Simulation summary

Formula  System  Method  Remark  Initial-state In 1s core-level binding energy shift relative to the In average in the defect-free film [eV]  In 1s BE shift (initial state only, same atom, defective minus pristine) [eV]
amorphous InGaZnO4 with a low mass density of 4.75 g cm⁻³  In atom (bonded to 6 O; to 5 O without the defect; 2.83 Å from the defect) at interstitial H (charge -1; as a hydroxyl; nearest metals In at 2.7 Å, In at 2.8 Å, In at 2.8 Å, Ga at 2.8 Å and Ga at 2.9 Å)  DFT (r2SCAN)  not checked against measurements; a learned potential made the glass; it may ionize in a larger cell; metals trap two of the electrons, and in HSE06 such forms are almost never as stable as charge +1; includes a lasting rearrangement of the glass; without the cell's charged background, about 0.2 eV higher per unit of positive charge; with the core hole its sign may differ  0.60  0.45